With r2SCAN+U, we obtain for Ba6Co7F26 (barium cobalt fluoride) (space group Cm) a per-atom electron population of the occupied Ba(5p) states of 6.0, an occupied Ba 5p band centre relative to the VBM of -10.88 eV, a per-atom electron population of the occupied Co(3d) states of 7.1, an occupied Co 3d band centre relative to the VBM of -2.26 eV, a per-atom electron population of the occupied F(2p) states of 5.8 and an occupied F 2p band centre relative to the VBM of -3.84 eV.
With r2SCAN+rVV10, we obtain for La3Y2ScTe6 (lanthanum yttrium scandium telluride) (space group C2/m) a per-atom electron population of the occupied Te(5s) states of 1.6, a normalized first moment of the occupied Te 5s projected density of states about EF of -12.59 eV, a per-atom electron population of the occupied Te(5p) states of 4.5 and a normalized first moment of the occupied Te 5p projected density of states about EF of -4.32 eV.
Calculations on Ba2YUS6 (barium yttrium uranium sulfide) (space group P21/c) with r2SCAN+rVV10 yield a per-atom electron population of the occupied S(3p) states of 4.8 and an occupied S 3p band centre relative to the VBM of -1.88 eV.
With r2SCAN meta-GGA, we obtain for Sc3Mg8 (space group R-3m) a per-atom electron population of the occupied Sc(3d) states of 2.3 and a normalized first moment of the occupied Sc 3d projected density of states about EF of -1.06 eV.
With r2SCAN meta-GGA, we obtain for intermetallic PrNiGa (space group Pnma) a per-atom electron population of the occupied Pr(5d) states of 2.4, a normalized first moment of the occupied Pr 5d projected density of states about EF of -2.20 eV, a per-atom electron population of the occupied Ni(3d) states of 8.8, a normalized first moment of the occupied Ni 3d projected density of states about EF of -1.82 eV, a per-atom electron population of the occupied Ga(4s) states of 1.2 and a normalized first moment of the occupied Ga 4s projected density of states about EF of -6.54 eV.
With r2SCAN meta-GGA, we obtain for intermetallic Ba8IrPt2Au (space group Cmmm) a per-atom electron population of the occupied Ba(5p) states of 6.0, a normalized first moment of the occupied Ba 5p projected density of states about EF of -14.08 eV, a per-atom electron population of the occupied Ir(5d) states of 8.9, a normalized first moment of the occupied Ir 5d projected density of states about EF of -1.71 eV, a per-atom electron population of the occupied Pt(5d) states of 9.5 and a normalized first moment of the occupied Pt 5d projected density of states about EF of -2.82 eV.
With r2SCAN meta-GGA, we obtain for K3Sc2InO6 (space group C2/m) a per-atom electron population of the occupied K(3p) states of 6.0, an occupied K 3p band centre relative to the VBM of -12.22 eV, a per-atom electron population of the occupied Sc(3d) states of 1.2, an occupied Sc 3d band centre relative to the VBM of -1.82 eV, a per-atom electron population of the occupied In(5s) states of 0.6 and an occupied In 5s band centre relative to the VBM of -4.77 eV.
Calculations on Eu2Pt3CuSi4 (europium platinum copper silicide) (space group P-4m2) with r2SCAN meta-GGA yield a per-atom electron population of the occupied Eu(5d) states of 2.0, a normalized first moment of the occupied Eu 5d projected density of states about EF of -3.43 eV, a per-atom electron population of the occupied Eu(4f) states of 6.7, a normalized first moment of the occupied Eu 4f projected density of states about EF of -0.37 eV, a per-atom electron population of the occupied Pt(5d) states of 8.9 and a normalized first moment of the occupied Pt 5d projected density of states about EF of -4.34 eV.
With r2SCAN meta-GGA, we obtain for Ca2Cu4SnGe3 (calcium copper tin germanide) (space group P-4m2) a per-atom electron population of the occupied Cu(3d) states of 9.7, a normalized first moment of the occupied Cu 3d projected density of states about EF of -3.38 eV, a per-atom electron population of the occupied Sn(5s) states of 1.5, a normalized first moment of the occupied Sn 5s projected density of states about EF of -7.59 eV, a per-atom electron population of the occupied Sn(5p) states of 3.1 and a normalized first moment of the occupied Sn 5p projected density of states about EF of -3.48 eV.
Calculations on Dy2Co3Si5 (space group C2/c) with r2SCAN meta-GGA yield a per-atom electron population of the occupied Dy(5d) states of 2.5, a normalized first moment of the occupied Dy 5d projected density of states about EF of -3.25 eV, a per-atom electron population of the occupied Co(3d) states of 8.0, a normalized first moment of the occupied Co 3d projected density of states about EF of -2.07 eV, a per-atom electron population of the occupied Si(3p) states of 2.8 and a normalized first moment of the occupied Si 3p projected density of states about EF of -4.03 eV.
Calculations on MgNi4CoO8 (magnesium nickel cobalt oxide) (space group P-1) with r2SCAN+U yield a per-atom electron population of the occupied Ni(3d) states of 8.1, an occupied Ni 3d band centre relative to the VBM of -2.95 eV, a per-atom electron population of the occupied Co(3d) states of 6.9, an occupied Co 3d band centre relative to the VBM of -3.85 eV, a per-atom electron population of the occupied O(2p) states of 5.1 and an occupied O 2p band centre relative to the VBM of -3.38 eV.
With r2SCAN meta-GGA, we obtain for intermetallic Sc2Fe2Ga (space group Immm) a per-atom electron population of the occupied Ga(4p) states of 2.8 and a normalized first moment of the occupied Ga 4p projected density of states about EF of -2.88 eV.
Calculations on intermetallic DyMgSn (space group I4/mmm) with r2SCAN meta-GGA yield a per-atom electron population of the occupied Dy(5d) states of 2.3, a normalized first moment of the occupied Dy 5d projected density of states about EF of -1.76 eV, a per-atom electron population of the occupied Sn(5s) states of 1.5, a normalized first moment of the occupied Sn 5s projected density of states about EF of -7.49 eV, a per-atom electron population of the occupied Sn(5p) states of 3.5 and a normalized first moment of the occupied Sn 5p projected density of states about EF of -2.13 eV.
With r2SCAN+U, we obtain for Sr2Ca6Mn8O21 (strontium calcium manganese oxide) (space group P1) a per-atom electron population of the occupied Mn(3d) states of 4.9, a normalized first moment of the occupied Mn 3d projected density of states about EF of -4.37 eV, a per-atom electron population of the occupied O(2p) states of 5.2 and a normalized first moment of the occupied O 2p projected density of states about EF of -3.51 eV.
With r2SCAN meta-GGA, we obtain for intermetallic CrPd5Pt2 (space group Pbam) a per-atom electron population of the occupied Cr(3d) states of 4.8, a normalized first moment of the occupied Cr 3d projected density of states about EF of -2.02 eV, a per-atom electron population of the occupied Pd(4d) states of 9.3, a normalized first moment of the occupied Pd 4d projected density of states about EF of -2.77 eV, a per-atom electron population of the occupied Pt(5d) states of 9.0 and a normalized first moment of the occupied Pt 5d projected density of states about EF of -3.14 eV.
With r2SCAN meta-GGA, we obtain for intermetallic La3Ni3Ga2 (space group Cmcm) a per-atom electron population of the occupied Ga(4s) states of 1.2, a normalized first moment of the occupied Ga 4s projected density of states about EF of -6.52 eV, a per-atom electron population of the occupied Ga(4p) states of 2.2 and a normalized first moment of the occupied Ga 4p projected density of states about EF of -2.49 eV.
With r2SCAN+rVV10, we obtain for LaInTe2 (lanthanum indium telluride) (space group Amm2) a per-atom electron population of the occupied Te(5s) states of 1.7, an occupied Te 5s band centre relative to the VBM of -11.51 eV, a per-atom electron population of the occupied Te(5p) states of 4.4 and an occupied Te 5p band centre relative to the VBM of -3.05 eV.
Calculations on intermetallic Zn4GaAl (space group F-43m) with r2SCAN meta-GGA yield a per-atom electron population of the occupied Al(3p) states of 2.7 and a normalized first moment of the occupied Al 3p projected density of states about EF of -4.22 eV.
Calculations on intermetallic Sr2Mg6Ag3 (space group P-62m) with r2SCAN meta-GGA yield a per-atom electron population of the occupied Ag(4d) states of 9.9 and a normalized first moment of the occupied Ag 4d projected density of states about EF of -5.19 eV.
With r2SCAN meta-GGA, we obtain for intermetallic Fe2Ni5Ir (space group Pbam) a per-atom electron population of the occupied Fe(3d) states of 6.5, a normalized first moment of the occupied Fe 3d projected density of states about EF of -3.73 eV, a per-atom electron population of the occupied Ni(3d) states of 8.8, a normalized first moment of the occupied Ni 3d projected density of states about EF of -2.41 eV, a per-atom electron population of the occupied Ir(5d) states of 8.2 and a normalized first moment of the occupied Ir 5d projected density of states about EF of -3.38 eV.
With r2SCAN meta-GGA, we obtain for intermetallic Sr2CaZn3 (space group P4/mmm) a per-atom electron population of the occupied Zn(3d) states of 10 and a normalized first moment of the occupied Zn 3d projected density of states about EF of -7.19 eV.
With r2SCAN+rVV10, we obtain for Rb2TlAgBr6 (rubidium thallium silver bromide) (space group P21/c) a per-atom electron population of the occupied Rb(4p) states of 6.0, an occupied Rb 4p band centre relative to the VBM of -9.76 eV, a per-atom electron population of the occupied Tl(6s) states of 1.2, an occupied Tl 6s band centre relative to the VBM of -6.01 eV, a per-atom electron population of the occupied Tl(6p) states of 1.4 and a per-atom electron population of the occupied Ag(4d) states of 9.8.
With r2SCAN meta-GGA, we obtain for intermetallic Ba3In11 (space group Immm) a per-atom electron population of the occupied Ba(5p) states of 5.9, a normalized first moment of the occupied Ba 5p projected density of states about EF of -13.99 eV, a per-atom electron population of the occupied In(5s) states of 1.2, a normalized first moment of the occupied In 5s projected density of states about EF of -5.31 eV, a per-atom electron population of the occupied In(5p) states of 2.2 and a normalized first moment of the occupied In 5p projected density of states about EF of -2.71 eV.
Calculations on CuAgSn (space group F-43m) with r2SCAN meta-GGA yield a per-atom electron population of the occupied Cu(3d) states of 9.7, a normalized first moment of the occupied Cu 3d projected density of states about EF of -3.24 eV, a per-atom electron population of the occupied Ag(4d) states of 9.8, a normalized first moment of the occupied Ag 4d projected density of states about EF of -4.95 eV, a per-atom electron population of the occupied Sn(5s) states of 1.6 and a normalized first moment of the occupied Sn 5s projected density of states about EF of -7.30 eV.
With r2SCAN+rVV10, we obtain for Ca3P2 (calcium phosphide) (space group C2/m) a per-atom electron population of the occupied P(3p) states of 5.0 and an occupied P 3p band centre relative to the VBM of -0.93 eV.
Calculations on intermetallic LaMgPd2Ga2 (space group P-3m1) with r2SCAN meta-GGA yield a per-atom electron population of the occupied Ga(4s) states of 1.3, a normalized first moment of the occupied Ga 4s projected density of states about EF of -6.43 eV, a per-atom electron population of the occupied Ga(4p) states of 2.4 and a normalized first moment of the occupied Ga 4p projected density of states about EF of -2.41 eV.
Calculations on Zn2Mn3O8 (zinc manganese oxide) (space group Pmn21) with r2SCAN+U yield a per-atom electron population of the occupied Zn(3d) states of 9.9, an occupied Zn 3d band centre relative to the VBM of -4.51 eV, a per-atom electron population of the occupied Mn(3d) states of 4.8, an occupied Mn 3d band centre relative to the VBM of -4.08 eV, a per-atom electron population of the occupied O(2p) states of 5.0 and an occupied O 2p band centre relative to the VBM of -3.23 eV.
Calculations on intermetallic SrCuZnGa (space group R3m) with r2SCAN meta-GGA yield a per-atom electron population of the occupied Ga(4p) states of 3.3 and a normalized first moment of the occupied Ga 4p projected density of states about EF of -2.45 eV.
Calculations on intermetallic LiHfAl6 (space group P4/mmm) with r2SCAN meta-GGA yield a per-atom electron population of the occupied Hf(5d) states of 3.5, a normalized first moment of the occupied Hf 5d projected density of states about EF of -2.76 eV, a per-atom electron population of the occupied Al(3p) states of 2.2 and a normalized first moment of the occupied Al 3p projected density of states about EF of -3.90 eV.
Calculations on LaPtCuAl5 (space group Imm2) with r2SCAN meta-GGA yield a per-atom electron population of the occupied Cu(3d) states of 9.7, a normalized first moment of the occupied Cu 3d projected density of states about EF of -4.17 eV, a per-atom electron population of the occupied Al(3p) states of 2.2 and a normalized first moment of the occupied Al 3p projected density of states about EF of -3.74 eV.
Calculations on rhombohedral K2LiAlF6 with r2SCAN meta-GGA yield a per-atom electron population of the occupied K(3p) states of 6.0, an occupied K 3p band centre relative to the VBM of -9.25 eV, a per-atom electron population of the occupied Al(3p) states of 0.5, an occupied Al 3p band centre relative to the VBM of -2.81 eV, a per-atom electron population of the occupied F(2p) states of 5.8 and an occupied F 2p band centre relative to the VBM of -1.45 eV.
With r2SCAN+U, we obtain for Cu3As4O6F6 (space group I23) a per-atom electron population of the occupied Cu(3d) states of 9.1, an occupied Cu 3d band centre relative to the VBM of -3.06 eV, a per-atom electron population of the occupied As(4s) states of 1.4, an occupied As 4s band centre relative to the VBM of -7.36 eV, a per-atom electron population of the occupied As(4p) states of 1.6 and an occupied As 4p band centre relative to the VBM of -4.13 eV.